DFT results

DFT (PBEsol) run on LiCdB2 in P-3m1, 4 + 4 superlattice finished: volumetric mass density = 4.799 g cm⁻³, average nearest-neighbor distance = 2.026 Å, c-axis length = 12.97 Å, average distance between Cd and its 3 nearest neighbours = 2.460 Å